Calculated properties

dissociation step *CH3NC(CH3)(O)NCH3 → *CH3NC(CH3)O + *CH3N on the (10-11) facet of Ru by harmonic transition-state theory on optB88-vdW//rev-vdW-DF2 (remark: the same calculation in rev-vdW-DF2 missed its lab check on barriers) => base-10 logarithm of the forward reaction rate constant in s⁻¹ at 200 °C 8.7, base-10 logarithm of the forward reaction rate constant in s⁻¹ at 300 °C 9.6, base-10 logarithm of the forward reaction rate constant in s⁻¹ at 400 °C 10.2, log10(k_rev/s⁻¹) at 300 °C, per site at unit coverages -3.7
MoOI3(a) → MoOI2(a) + I(a) on the Mo(110) facet by harmonic transition-state theory on optB88-vdW//rev-vdW-DF2 (remark: the same calculation in rev-vdW-DF2 missed its lab check on barriers; the barrier may be too low, as DFT didn't follow the whole path) => base-10 logarithm of the forward reaction rate constant in s⁻¹ at 200 °C 10.4, base-10 logarithm of the forward reaction rate constant in s⁻¹ at 300 °C 10.8, base-10 logarithm of the forward reaction rate constant in s⁻¹ at 400 °C 11.0, log10(k_rev/s⁻¹) at 300 °C, per site at unit coverages 8.7